Computed values

When a Cd_Mg center in ordered Mg₀.₅Cd₀.₅Te (space group No. 122) (in the growth that favours it most) is calculated with r2SCAN+rVV10 with HSE06 band edges, the formation energy at the VBM for charge state +2 is 0.65 eV, the formation energy at the VBM for charge state +1 is 0.32 eV and the formation energy at the VBM for charge state 0 is 0.00 eV.
We ran r2SCAN+rVV10 on the (0001) surface of MnP2S6 (space group R3) (ending in 3 S over P) and found that its surface energy γ̄ (mean of top and bottom surfaces) is 0.14 J m-2, its cleavage energy is 17.9 meV Å⁻² and its mean tensile surface stress averaged over in-plane directions is 0.0 N/m.